First-principles data

Q: What does HSEsol give for PbGe₂SiO₈ in No. 5?
A: The calculated energy gap is 3.17 eV.

Q: What does GGA-PBEsol give for Bi4AsO4I in C2/m?
A: The lattice parameter a is 12.88 angstrom, the unit cell dimension b is 3.903 angstrom, the lattice parameter c is 8.102 angstrom, the density is 9.348 g/cm^3, the average nearest-neighbor distance is 2.451 angstrom and the lattice angle β of the conventional cell is 106.0 deg.

Task: estimate the PBE+rVV10L result for HfZrCrN₃ in No. 44 (at p = 4 GPa) (remark: doubtful).
Answer: N(E) within ~0.2 eV of E_F 0.421 states/eV per atom

Q: What does GGA-PBEsol give for In₂NSb in No. 160?
A: The atomic volume is 23.5 Å³/atom.